DFT results

| compound | space group | case | theory | remark | result |
|---|---|---|---|---|---|
| cubic Ir | No. 225 | free-standing (110) nanofilm (thickness 1.09 nm), 8 atomic layers thick, top surface covered by an ordered hydrogen overlayer at 9.5 atoms nm⁻², T = 300 K, current ∥ [001] | RPBE on rescaled r2SCAN geometries | not checked against measurements | ballistic conductance per unit width 14.8 G₀/nm; ballistic conductance per unit area 1.04 ×10¹⁵ S/m²; area-normalized ballistic conductance relative to bulk 0.520; electrical conductivity normalized to the bulk value for the same constant relaxation time 0.243 |
| cubic Al1 Ru1 | No. 221 | free-standing (100) nanofilm (thickness 0.45 nm), thickness 3 atomic layers, two Al-terminated surfaces, T = 300 K, I ∥ [011] | r²SCAN | not checked against measurements; magnetic here, unlike the bulk, perhaps spuriously | ballistic conductance per unit width 3.10 G₀/nm; ballistic conductance per unit area 0.536 ×10¹⁵ S/m²; area-normalized ballistic conductance relative to bulk 0.394; electrical conductivity normalized to the bulk value for the same constant relaxation time 0.367; percentage of ballistic conductance carried by majority-spin electrons 74 % |
| tetragonal Al2 Cu1 | No. 140 | free-standing (110) nanofilm (thickness 0.99 nm), [001] transport at 300 K, 9-atomic-layer slab with two Al-terminated surfaces, each cleaved 1.35 Å above the underlying Al layer | PBEsol on rescaled r2SCAN geometries | not checked against measurements | ballistic electrical conductance per unit width with a rigid -0.2 eV shift of the Fermi level 13.0 G₀/nm; ballistic electrical conductance per unit width with a rigid -0.1 eV shift of the Fermi level 11.9 G₀/nm; ballistic electrical conductance per unit width with a rigid +0.1 eV shift of the Fermi level 11.7 G₀/nm; ballistic electrical conductance per unit width with a rigid +0.2 eV shift of the Fermi level 10.5 G₀/nm |
| cubic Cu | No. 225 | free-standing (100) nanofilm (thickness 3.04 nm), 17 ML, T = 300 K, I ∥ [001] | RPBE on rescaled r2SCAN geometries | not checked against measurements | ballistic electrical conductance per unit width with a rigid -0.2 eV shift of the Fermi level 39.3 G₀/nm; ballistic electrical conductance per unit width with a rigid -0.1 eV shift of the Fermi level 39.8 G₀/nm; ballistic electrical conductance per unit width with a rigid +0.1 eV shift of the Fermi level 42.0 G₀/nm; ballistic electrical conductance per unit width with a rigid +0.2 eV shift of the Fermi level 41.9 G₀/nm |
| cubic Mo | No. 229 | free-standing (111) nanofilm (thickness 0.73 nm), 8 atomic layers thick, top surface covered by an ordered hydrogen overlayer at 5.8 atoms nm⁻², T = 300 K, current ∥ [101̄] | r²SCAN | not checked against measurements | ballistic electrical conductance per unit width with a rigid -0.2 eV shift of the Fermi level 5.75 G₀/nm; ballistic electrical conductance per unit width with a rigid -0.1 eV shift of the Fermi level 5.60 G₀/nm; ballistic electrical conductance per unit width with a rigid +0.1 eV shift of the Fermi level 4.95 G₀/nm; ballistic electrical conductance per unit width with a rigid +0.2 eV shift of the Fermi level 4.03 G₀/nm |
| cubic Al3 Sc1 | No. 221 | free-standing (111) nanofilm (thickness 0.71 nm), 3 atomic layers thick, top surface covered by an ordered hydrogen overlayer at 3.5 atoms nm⁻², T = 300 K, current ∥ [101̄] | PBEsol on rescaled r2SCAN geometries | not checked against measurements | ballistic electrical conductance per unit width with a rigid -0.2 eV shift of the Fermi level 3.93 G₀/nm; ballistic electrical conductance per unit width with a rigid -0.1 eV shift of the Fermi level 3.32 G₀/nm; ballistic electrical conductance per unit width with a rigid +0.1 eV shift of the Fermi level 3.51 G₀/nm; ballistic electrical conductance per unit width with a rigid +0.2 eV shift of the Fermi level 4.42 G₀/nm |
| cubic Al1 Ni1 | No. 221 | free-standing (111) nanofilm (thickness 1.07 nm), 13 atomic planes, Al termination on each side, ordered O adsorption on the top surface at 7.1 atoms nm⁻², [12̄1] transport at 300 K | PBEsol on rescaled r2SCAN geometries | not checked against measurements | ballistic conductance per unit width 6.86 G₀/nm; ballistic conductance per unit area 0.495 ×10¹⁵ S/m²; area-normalized ballistic conductance relative to bulk 0.472; electrical conductivity normalized to the bulk value for the same constant relaxation time 0.383; ballistic conductance normalised by that of the bare film for the same transport direction 0.725 |
| cubic Co1 Si2 | No. 225 | free-standing (111) nanofilm (thickness 0.82 nm), [101̄] transport at 300 K, 8-atomic-layer slab with two Si-terminated surfaces, each cleaved 1.53 Å above the underlying Si layer | RPBE on rescaled r2SCAN geometries | not checked against measurements | ballistic electrical conductance per unit width with a rigid -0.2 eV shift of the Fermi level 7.98 G₀/nm; ballistic electrical conductance per unit width with a rigid -0.1 eV shift of the Fermi level 7.12 G₀/nm; ballistic electrical conductance per unit width with a rigid +0.1 eV shift of the Fermi level 6.43 G₀/nm; ballistic electrical conductance per unit width with a rigid +0.2 eV shift of the Fermi level 6.90 G₀/nm |
| cubic Rh | No. 225 | free-standing (100) nanofilm (thickness 0.38 nm), 2 ML, T = 300 K, I ∥ [001] | PBEsol on rescaled r2SCAN geometries | not checked against measurements; functionals differ widely on its moments | ballistic conductance per unit width 12.6 G₀/nm; ballistic conductance per unit area 2.58 ×10¹⁵ S/m²; area-normalized ballistic conductance relative to bulk 1.08; electrical conductivity normalized to the bulk value for the same constant relaxation time 0.695; percentage of ballistic conductance carried by majority-spin electrons 47 % |
| cubic Al1 Ir1 | No. 221 | free-standing (100) nanofilm (thickness 3.14 nm), thickness 21 atomic layers, two Al-terminated surfaces, T = 300 K, I ∥ [010] | RPBE on rescaled r2SCAN geometries | not checked against measurements | ballistic conductance per unit width 16.0 G₀/nm; ballistic conductance per unit area 0.389 ×10¹⁵ S/m²; area-normalized ballistic conductance relative to bulk 1.13; electrical conductivity normalized to the bulk value for the same constant relaxation time 0.953; percentage of ballistic conductance carried by majority-spin electrons 56 % |
| hexagonal Mo1 P1 | No. 187 | free-standing (0001) nanofilm (thickness 1.11 nm), 7 atomic planes, Mo termination on each side, ordered O adsorption on the top surface at 5.5 atoms nm⁻², [112̄0] transport at 300 K | r²SCAN | not checked against measurements | ballistic electrical conductance per unit width with a rigid -0.2 eV shift of the Fermi level 8.93 G₀/nm; ballistic electrical conductance per unit width with a rigid -0.1 eV shift of the Fermi level 7.83 G₀/nm; ballistic electrical conductance per unit width with a rigid +0.1 eV shift of the Fermi level 5.80 G₀/nm; ballistic electrical conductance per unit width with a rigid +0.2 eV shift of the Fermi level 5.70 G₀/nm |
| cubic Ta | No. 229 | free-standing (100) nanofilm (thickness 1.82 nm), 11 ML, T = 300 K, I ∥ [001] | PBEsol + non-self-consistent spin-orbit coupling on rescaled r2SCAN geometries | not checked against measurements | ballistic conductance per unit width 28.8 G₀/nm; ballistic conductance per unit area 1.23 ×10¹⁵ S/m²; area-normalized ballistic conductance relative to bulk 0.663; electrical conductivity normalized to the bulk value for the same constant relaxation time 0.514 |
| cubic W | No. 229 | free-standing (111) nanofilm (thickness 3.02 nm), 33 ML, T = 300 K, I ∥ [101̄] | RPBE on rescaled r2SCAN geometries | not checked against measurements | ballistic electrical conductance per unit width with a rigid -0.2 eV shift of the Fermi level 19.3 G₀/nm; ballistic electrical conductance per unit width with a rigid -0.1 eV shift of the Fermi level 17.2 G₀/nm; ballistic electrical conductance per unit width with a rigid +0.1 eV shift of the Fermi level 17.5 G₀/nm; ballistic electrical conductance per unit width with a rigid +0.2 eV shift of the Fermi level 19.2 G₀/nm |
| hexagonal Ru | No. 194 | free-standing (0001) nanofilm (thickness 0.64 nm), 3 atomic layers thick, top surface covered by an ordered nitrogen overlayer at 7.9 atoms nm⁻², T = 300 K, current ∥ [11̄00] | RPBE on rescaled r2SCAN geometries | not checked against measurements | ballistic electrical conductance per unit width with a rigid -0.2 eV shift of the Fermi level 11.3 G₀/nm; ballistic electrical conductance per unit width with a rigid -0.1 eV shift of the Fermi level 12.5 G₀/nm; ballistic electrical conductance per unit width with a rigid +0.1 eV shift of the Fermi level 11.9 G₀/nm; ballistic electrical conductance per unit width with a rigid +0.2 eV shift of the Fermi level 11.6 G₀/nm |
| tetragonal As1 Nb1 | No. 109 | free-standing (100) nanofilm (thickness 1.21 nm), 7 ML, T = 300 K, I ∥ [001] | r²SCAN | not checked against measurements; magnetic here, unlike the bulk, perhaps spuriously; functionals differ widely on its moments; very sensitive to the Fermi level | ballistic electrical conductance per unit width with a rigid -0.2 eV shift of the Fermi level 2.06 G₀/nm; ballistic electrical conductance per unit width with a rigid -0.1 eV shift of the Fermi level 2.93 G₀/nm; ballistic electrical conductance per unit width with a rigid +0.1 eV shift of the Fermi level 1.32 G₀/nm; ballistic electrical conductance per unit width with a rigid +0.2 eV shift of the Fermi level 1.60 G₀/nm |
| tetragonal Mo1 Si2 | No. 139 | free-standing (110) nanofilm (thickness 1.13 nm), 5 atomic layers thick, top surface covered by an ordered oxygen overlayer at 5.6 atoms nm⁻², T = 300 K, current ∥ [11̄1̄] | PBEsol on rescaled r2SCAN geometries | not checked against measurements | ballistic electrical conductance per unit width with a rigid -0.2 eV shift of the Fermi level 4.16 G₀/nm; ballistic electrical conductance per unit width with a rigid -0.1 eV shift of the Fermi level 3.27 G₀/nm; ballistic electrical conductance per unit width with a rigid +0.1 eV shift of the Fermi level 5.65 G₀/nm; ballistic electrical conductance per unit width with a rigid +0.2 eV shift of the Fermi level 6.13 G₀/nm |
| CoSi | P213 | free-standing 0.66 nm thick (100) film, 12 atomic layers, both faces Co/Si-terminated and cut 0.87 Å above the next Co/Si layer, with 5.2 O atoms/nm² adsorbed in an ordered layer on the top face, 300 K, current along the less conductive in-plane <100> axis | r²SCAN | not checked against measurements; magnetic here, unlike the bulk, perhaps spuriously | ballistic electrical conductance per unit width with a rigid -0.2 eV shift of the Fermi level 3.21 G₀/nm; ballistic electrical conductance per unit width with a rigid -0.1 eV shift of the Fermi level 2.22 G₀/nm; ballistic electrical conductance per unit width with a rigid +0.1 eV shift of the Fermi level 2.02 G₀/nm; ballistic electrical conductance per unit width with a rigid +0.2 eV shift of the Fermi level 1.71 G₀/nm |
| orthorhombic Ni1 Si1 | No. 62 | free-standing (010) nanofilm (thickness 1.17 nm), 7 atomic layers thick, top surface covered by an ordered fluorine overlayer at 3.5 atoms nm⁻², T = 300 K, current ∥ [001] | PBEsol on rescaled r2SCAN geometries | not checked against measurements | ballistic conductance per unit width 6.25 G₀/nm; ballistic conductance per unit area 0.415 ×10¹⁵ S/m²; area-normalized ballistic conductance relative to bulk 0.812; electrical conductivity normalized to the bulk value for the same constant relaxation time 0.479; ballistic conductance normalised by that of the bare film for the same transport direction 0.909 |
| cubic Al1 Pt1 | No. 198 | free-standing (100) nanofilm (thickness 0.98 nm), 8-atomic-layer slab, Al/Pt termination on both sides, each cleaved 0.92 Å above the next Al/Pt layer, in-plane current along the less conductive <100> direction at 300 K | PBEsol + non-self-consistent spin-orbit coupling on rescaled r2SCAN geometries | not checked against measurements | ballistic electrical conductance per unit width with a rigid -0.2 eV shift of the Fermi level 4.19 G₀/nm; ballistic electrical conductance per unit width with a rigid -0.1 eV shift of the Fermi level 4.81 G₀/nm; ballistic electrical conductance per unit width with a rigid +0.1 eV shift of the Fermi level 4.74 G₀/nm; ballistic electrical conductance per unit width with a rigid +0.2 eV shift of the Fermi level 4.64 G₀/nm |
| cubic Al1 Co1 | No. 221 | free-standing (110) nanofilm (thickness 1.8 nm), 9 ML, T = 300 K, I ∥ [001] | GGA-PBEsol | not checked against measurements | ballistic electrical conductance per unit width with a rigid -0.2 eV shift of the Fermi level 14.9 G₀/nm; ballistic electrical conductance per unit width with a rigid -0.1 eV shift of the Fermi level 14.0 G₀/nm; ballistic electrical conductance per unit width with a rigid +0.1 eV shift of the Fermi level 14.0 G₀/nm; ballistic electrical conductance per unit width with a rigid +0.2 eV shift of the Fermi level 15.2 G₀/nm |
| tetragonal As1 Ta1 | No. 109 | free-standing (001) nanofilm (thickness 1.17 nm), 8-atomic-layer slab, asymmetrically terminated with tantalum on top, at 300 K, conduction along the high-conductance in-plane <100> axis | RPBE on rescaled r2SCAN geometries | not checked against measurements; a lower magnetic state may have been missed | ballistic conductance per unit width 5.11 G₀/nm; ballistic conductance per unit area 0.335 ×10¹⁵ S/m²; area-normalized ballistic conductance relative to bulk 8.27; electrical conductivity normalized to the bulk value for the same constant relaxation time 5.29; percentage of ballistic conductance carried by majority-spin electrons 50 % |